First-principles data

- LaSbTe [P4/nmm, No. 129], (110) in-plane biaxial strain of +0.8%: PBE (110) out-of-plane strain -0.284 %
- potassium tetrafluoroargentate(II) [I4/mmm, No. 139], (110) in-plane biaxial strain of +0.75%: r2SCAN (110) out-of-plane strain -1.010 %